crystal	symmetry	system	theory	remark	formation energy [eV per atom]
MnRhP	Pnma	-	PET-OMat-S (machine-learned potential)	-	-0.6
Mo3InS3	No. 176	-	r2SCAN	-	-0.6
RuPt2Al4	No. 166	-	LDA	doubtful: it includes the strain energy of another functional's geometry	-1.0
durangite (NaAlAsO4F)	-	-	PBEsol	-	-2.2
SrScAgTe3	No. 63	-	r2SCAN+rVV10	doubtful: it includes the strain energy of another functional's geometry	-1.3
Sc3ZrPd2	No. 123	-	PET-OMat-S (machine-learned potential)	-	-0.6
Ba2ZnHg3Al2Ge2	C2	-	r2SCAN	-	-0.4
BiSbSeTe2	No. 160	free-standing 2D crystal, 1 monolayer	rSCAN	doubtful: it includes the strain energy of another functional's geometry	-0.2